With r²SCAN, we obtain for silver lanthanum molybdate (space group I-4, #82) (+1.5% biaxial strain in the (001) plane) a strain perpendicular to the (001) plane of -1.429 %. Calculations on Cs4TlBr5 (space group I4) (-0.5% biaxial strain in the (001) plane) with r²SCAN yield a cell length a of 11.28 Å, a cell length c of 7.264 Å, a mass density of 4.077 g/cm3, a ⟨dNN⟩ of 3.421 Å, a shortest Cs nearest-neighbour distance of 3.567 Å and a maximum first-shell bond length around cesium of 3.698 Å. With HSE06, we obtain for BaSrHgP2 (space group Cmc21) a calculated energy band gap of 1.04 eV. With PBEsol, we obtain for BaCaCu2Ag2 (space group P-3m1) a formation energy per atom of -0.12 eV atom⁻¹.